Calculated properties

[r2SCAN+D3(BJ)] BiSbSeTe2 (space group Cm, #8): volume per atom = 31.9 Å^3/atom
[r2SCAN] RuIr3 (space group R-3m, #166), (11-20) surface plane, 8.1 Å film: vacuum work function = 4.69 eV
[PBEsol+DMFT] CaPdO3 (space group P6_322, #182): maximum long-time d-shell magnetic moment in the paramagnetic phase = 0.000 μB, maximum equal-time d-shell moment = 1.108 μB
[HSE06] Hf2TiSiC4 (space group P3m1, #156), substitutional Nb impurity at the Ti site (Nb_Ti), 1 in 4: theoretical largest spacing between adjacent energy levels near the Fermi level = 1.437 eV, theoretical occupied-unoccupied gap = 0.000 eV